First-principles data

formula  space group  case  theory  result  observed
LiAsO2  P4mm  using the LiSbO2 cell parameters  HSE06@PBE  theoretical band gap 2.19 eV  -
A15 V3Ga  Pm-3n  +1.5% uniaxial strain along [001]  GGA-PBE  density 6.714 g/cm³; mean distance to the nearest neighbour 2.441 Å; shortest distance from V to its first shell of neighbours 2.331 Å; longest distance from V to its first shell of neighbours 2.975 Å; mean transverse strain -0.563 %  unstrained V3Ga (A15 (Cr3Si type), Pm-3n): density 6.6 g/cm³